{"compound": "H2 adsorbed on Mo(110) with a precoverage of 3.6 PF3 nm⁻²", "system": "1.12 nm² of surface per periodic cell", "method": "rev-vdW-DF2", "remark": "it may split as it lands", "net Bader charge on the adsorbate [e]": -0.10, "work function change on adsorption [eV]": 0.12, "highest harmonic wavenumber of the adsorbate [cm-1]": 2690}
{"compound": "single I atom on the (100) facet of CoSi terminated by both Co and Si, precovered with 5.1 I per square nanometre", "system": "1.17 nm² of surface per periodic cell", "method": "rev-vdW-DF2", "remark": "the layer rearranges into a higher form than its reference, and a lower one may exist; the search may have missed a lower arrangement of the layer", "net Bader charge on the adsorbate [e]": -0.22, "work function change on adsorption [eV]": -0.11, "highest harmonic wavenumber of the adsorbate [cm-1]": 124}
{"compound": "H2O adsorbed at Rh(111) with 2.5 nm⁻² of pre-adsorbed Me-amd", "system": "1.57 nm² cell, Me-amd: N,N'-dimethylacetamidinate", "method": "rev-vdW-DF2", "net Bader charge on the adsorbate [e]": -0.07, "work function change on adsorption [eV]": 0.21, "highest harmonic wavenumber of the adsorbate [cm-1]": 3614}
{"compound": "surface-bound AlCl2 on aluminum-terminated Ni2Al3(10-11)", "method": "rev-vdW-DF2", "net Bader charge on the adsorbate [e]": -0.85, "work function change on adsorption (one adsorbate per 1.21 nm²) [eV]": 0.88, "highest harmonic wavenumber of the adsorbate [cm-1]": 506}
{"compound": "SiHCl3/GaN(0001) with OH and H2O on the top-layer Ga atoms in a 3:1 ratio", "system": "coverage 0.95 × 10¹⁴ cm⁻², molecular state", "method": "r2SCAN+rVV10", "remark": "the slab has an unscreened polarization field; the surface is metastable, as it has a lower form; at best metastable, as a reacted form is lower in r2SCAN+rVV10", "net Bader charge on the adsorbate [e]": 0.01, "vacuum level shift on adsorption [eV]": 0.22}
{"compound": "SiH3(NiPr2) adsorbed on bare Pd(111)", "system": "coverage 0.95 per nm², intact", "method": "r2SCAN+rVV10", "remark": "at best metastable, as a reacted form is lower in r2SCAN+rVV10", "net Bader charge on the adsorbate [e]": 0.03, "work function change on adsorption [eV]": -0.42}
{"compound": "SiH2Cl2 on hydroxylated α-Al2O3(0001) (5.1 terminal OH, 5.1 bridging OH per nm²)", "system": "coverage 0.73 × 10¹⁴ cm⁻², molecular state", "method": "r2SCAN+rVV10", "remark": "at best metastable, as a reacted form is lower in r2SCAN+rVV10", "net Bader charge on the adsorbate [e]": 0.05, "vacuum level shift on adsorption [eV]": 0.24}
{"compound": "adsorbed CH2 on chd-precovered (1.9 nm⁻²) Ru(0001)", "system": "1.59 nm² cell, chd: 1,3-cyclohexadiene", "method": "rev-vdW-DF2", "net Bader charge on the adsorbate [e]": -0.51, "work function change on adsorption [eV]": -0.10, "highest harmonic wavenumber of the adsorbate [cm-1]": 2941}